Computed values

Formula; Space group; System; measured; Theory; Remark; Result
Heusler Ru2TiSn; Fm-3m, cubic; -; -; r2SCAN+rVV10, harmonic; -; "lowest Γ-point optical phonon frequency (r2SCAN, negative if imaginary) 217 cm^-1; max. phonon frequency at q = 0 (r2SCAN, without NAC) 235 cm^-1; lowest phonon frequency at cell-doubling wave vectors from r2SCAN (negative values denote imaginary modes) 125 cm^-1; frequency of the leading phonon instability in r²SCAN (negative, 0 if no mode is unstable) 0 cm^-1; max. phonon freq. (r2SCAN) 329 cm^-1; average phonon frequency (r2SCAN) 199 cm^-1"
AgIr3S6; C2/m, monoclinic; -; -; hybrid DFT (HSE06); -; formation energy -0.49 eV/atom
Rb2Na2Sn2Sb2BrCl; P-3m1; -; -; derived from AMSET without the carriers' screening of phonons (r2SCAN's bands fitted to HSE06's, with spin-orbit coupling), and from the phonons' Boltzmann equation (r2SCAN+rVV10); -; maximum n-type thermoelectric figure of merit at 600 K (κL scaled from 300 K) 1.25
Mg10N; C2/m, monoclinic; (001) surface; -; DFT (r2SCAN); -; vacuum work function 3.85 eV
TiCu4Si; Cmcm, orthorhombic; -; -; DFT (r2SCAN); -; net magnetic moment μ 0.00 μB per atom
Li5Ni4GaTi2O12; C2, monoclinic; -; -; harmonic phonons (r2SCAN, with PBEsol+U's Born charges); -; "lowest Γ-point optical phonon frequency (r2SCAN, negative if imaginary) 118 cm^-1; max. phonon frequency at q = 0 (r2SCAN, without NAC) 712 cm^-1; lowest phonon frequency at cell-doubling wave vectors from r2SCAN (negative values denote imaginary modes) 68 cm^-1; frequency of the leading phonon instability in r²SCAN (negative, 0 if no mode is unstable) 0 cm^-1; max. phonon freq. (r2SCAN) 713 cm^-1; average phonon frequency (r2SCAN) 364 cm^-1"
Ti2O3; R-3c, rhombohedral; -; bulk modulus = 207.63 GPa (α-Al2O3 type, 296 K, adiabatic, Hill average of single-crystal constants, ultrasonic pulse); a learned potential, Reuss's bound at 300 K, on a structure that the potential relaxed and DFT didn't; -; Reuss bulk modulus at room temperature from a machine-learning interatomic potential 211.8 GPa
Ti2NiB2; Cmmm, orthorhombic; -; -; DFT (r2SCAN); the magnetic order is undecided; "maximum local moment m_max 0.23 Bohr magnetons; spontaneous magnetization 0.00 T; magnitude of the spin polarization at the Fermi level 0.00 %; energy by which FM order is favored over the best competing order -3 meV per magnetic atom"
BaSrTiSnO6; F-43m, cubic; -; -; PBE0; -; calculated E_gap 5.56 eV
La3Ga2AlCr2O12; P1, triclinic; -; -; DFT (r2SCAN); -; "ρ 6.50 g/cc; energy relative to competing phases 102 meV/atom; cohesion energy 6.02 eV/atom"
Mg3NiO4; P4/mmm; (110) surface; -; r2SCAN+U; -; E_surf 1.11 J/m2
rhombohedral Sb2Te3; -; -; density = 6.44 g/cm³ (298 K); r2SCAN+D4; -; "ρ 6.28 g/cc; energy relative to competing phases -36 meV/atom"
Ba2CeS4; Pbam; -; -; r2SCAN+rVV10; -; "shear elastic modulus 23 GPa; Young's modulus (Y) 60 GPa"
RbBiS2; R-3m; -; -; DFT (r2SCAN); -; static dielectric constant κ 50.1
Ta9W; Cmmm, orthorhombic; -; -; DFT (r2SCAN); -; resistivity ρ at 300 K 18.0 uOhm cm
Hf3TaWReB4; Pm; -; -; DFT (r2SCAN); -; "ρ 14.62 g/cc; energy relative to competing phases 30 meV/atom; cohesion energy 7.48 eV/atom; N(EF) 0.24 per eV per atom"
K2SrBeI4Br2; C2/c; -; -; DFT (r2SCAN); -; formation energy -1.58 eV/atom
CaCu2O3; Pmma, orthorhombic; -; -; r2SCAN+U; -; ρ 5.02 g/cc
NbI3; Pmmn, orthorhombic; (011) surface; -; r2SCAN+rVV10; -; E_surf 0.14 J/m2
MoReSi2; P4mm, tetragonal; (110) surface; -; DFT (r2SCAN); -; E_surf 2.34 J/m2
ScTi4C4O; I4/m; spin-orbit: if heavy; -; DFT (r2SCAN); -; "lowest principal value of ρe-ph at room temperature from r2SCAN with any correction for spin-orbit interaction 11.79 uOhm cm; r2SCAN electrical resistivity anisotropy ratio (max/min, including any SOC correction) 1.72; phonon contribution to the resistivity at 77 K from Ziman's formula with the r2SCAN functional and any spin-orbit coupling (SOC) correction 0.67 uOhm cm; temperature coefficient of the phonon-limited resistivity at room temperature 0.529 % per K; electron transport relaxation time τtr at room temperature (Drude model, r2SCAN, incl. any SOC correction) 19.4 fs; plasma frequency (r2SCAN, with any SOC correction) 3.92 eV"
ZnGaAlGeN4; I-4, tetragonal; -; -; hybrid DFT (HSE06); -; formation energy -0.62 eV/atom
AgCu2TaTe4; P-42m; temperature: 600, bands: hse06, carriers: holes, doping: 19; -; strained cells' levels (r2SCAN, without spin-orbit coupling); -; hole deformation potential 1.1 eV
La2MgSiO6; R-3, rhombohedral; (10-14) surface; -; DFT (r2SCAN); -; E_surf 1.29 J/m2